Within r2SCAN+rVV10 on r2SCAN geometries, the recoil ejection of H from the surface of rearranged form of amorphous HfO2 with F, then modified (added HF: 5.0 per nm²) (H recoil perpendicular to and away from the surface, site 2.36 Å below the outermost atom, 1 H–F surface bond, cell area 1.19 nm², 0 K) (remark: not checked against measurements; a learned potential made the glass) is found to have a frozen-geometry removal energy E_rem of neutral H of 6.22 eV.